Calculated properties

GFN1-xTB (tight binding) gives Be3MgSeTe3 (R3m, #160) (-1.6% [0001] uniaxial strain) a volume of 21.6 Å³/atom.
GGA-PBEsol predicts that AgBC4N4 (P-43m, #215) has a volume of 18.4 Å³/atom.
r2SCAN+rVV10 predicts that HgSnSe (Cmme) (-2% biaxial strain in the (001) plane) has a volume of 25.6 Å³/atom.
GGA-PBEsol predicts that ZnAl2GeN4 (I-42m, #121) has a volume of 10.9 Å³/atom.